Calculated properties

We ran r2SCAN+rVV10 on the reaction C4H9S* + H* → BuSH at a full inhibitor layer of butanethiol (bound by BuSH + NH2* → C4H9S* + NH3; 3.8 per nm²) on aminated (001) facet of monoclinic HfO₂ with bridge sites occupied by NH₂ at 3.8 groups/nm² and OH at 3.8 groups/nm² (1.06 nm² cell) (remark: the slab has a lower form) and found that its H–S separation at the saddle point for the bond that forms is 1.52 Å, its dTS(O–H) of the bond cleaved in the reaction is 1.40 Å, its shorter of the two scissile sulfur–hafnium bond distances at the transition state is 2.80 Å, its longer of the two scissile S–Hf bond lengths in the TS geometry is 3.83 Å, its lower limit of the transition-state imaginary frequency is 774 cm-1 and its zero-point energy change from the reactant state to the transition state is -0.15 eV.